Computed values

According to r²SCAN+rVV10//rev-vdW-DF2, the reaction Ru(dmbd)(CO)3* → Ru(dmbd)(CO)2* + CO* on Al-terminated RuAl(100) precovered with 1.2 dmbd per nm² (1.61 nm² cell, dmbd: 2,3-dimethylbutadiene) (remark: the same calculation in rev-vdW-DF2 missed its lab check on clean surfaces' barriers; the barrier may be far too high, as the path may not begin at the reactant's lowest pose; the saddle has no imaginary mode on a rigid slab; it binds differently on the clean surface) has a change in apparent activation energy relative to the clean surface, both measured from the gas phase of 0.14 eV.